Computed values

According to MACE-MPA-0 (machine-learned potential), a (110)-oriented Zn2FeNb surface (P4/mmm) (7.7 Å thick) has a surface energy per unit area of 1.52 J/m².
At the PBEsol level, a (11-20)-oriented IrMo surface (P-6m2) (5.5 Å thick) shows a surface energy per unit area of 3.35 J/m².
Measurements on Pd (fcc, Fm-3m) find a mean surface energy of 2.1 J/m². According to EAM (force field), a (001)-oriented Pd surface (9.9 Å thick) has a surface energy per unit area of 1.36 J/m².
According to WC, a (11-20)-oriented ordered Cd0.5Hg0.5Te surface (R3m) (4.6 Å thick) (remark: doubtful: it includes the strain energy of another functional's geometry) has a surface energy per unit area of 0.25 J/m².